otherwise H-terminated Si(001)-(2×1) with nonrebonded SB steps, reaction SiH2Cl2(g) → SiHCl2* + H* (dissociative adsorption) at two neighbouring atoms of a step's edge (bare Si and bare Si), surface supercell of 4.73 nm² | transition-state theory on rev-vdW-DF2//r2SCAN+rVV10 (remark: r2SCAN+rVV10 missed its lab check on barriers; a spin crossing wasn't calculated) | log10 of the rate of crossing the barrier in s⁻¹ (from the gas at 1 Torr, per free site, 400 °C) 3.1 | log10 of the rate of crossing the barrier in s⁻¹ (from the gas at 1 Torr, per free site, 600 °C) 2.8 | log10 of the rate of crossing the barrier in s⁻¹ (from the gas at 1 Torr, per free site, 800 °C) 2.6 | log10 of the rate of crossing the barrier in s⁻¹ (from the gas at 1 Torr, per free site, 1000 °C) 2.5 | log10 of the rate constant of crossing the barrier in s⁻¹ (from the adsorbed state, 400 °C) 11.6 | log10 of the rate constant of crossing the barrier in s⁻¹ (from the adsorbed state, 600 °C) 11.6